crystal	symmetry	case	functional	remark	result
OsAl intermetallic	Pm-3m	Ca in solid solution, element-rich limits at μ_i = μ_i(pure element) or where a vacancy formation energy reaches zero, other compounds neglected	optB86b-vdW on r2SCAN geometries	the same calculation in r2SCAN missed its lab check; this route is in doubt	equilibrium activation energy of diffusion by Os vacancies, from its most stable site (Os-rich) 3.78 eV; equilibrium activation energy of diffusion by Al vacancies, from its most stable site (Os-rich) 6.24 eV; equilibrium activation energy of diffusion by Os vacancies, from its most stable site (Al-rich) 3.04 eV; equilibrium activation energy of diffusion by Al vacancies, from its most stable site (Al-rich) 8.45 eV
amorphous multicomponent oxide with In, Ga and Zn cations in a mole ratio of 2:1:3	-	Ga atom (bonded to 4 O; to 5 O without the defect; 2.41 Å from the defect) at an O vacancy (charge +2; the missing O was bonded to 1 In, 1 Ga and 2 Zn; nearest metals Zn at 2.1 Å, Zn at 2.3 Å, In at 2.4 Å, Ga at 2.4 Å and Zn at 3.3 Å)	r2SCAN	such values missed their lab check; a learned potential made the glass	quadrupole coupling C_Q of ⁷¹Ga -14.3 MHz; field-gradient asymmetry η 0.88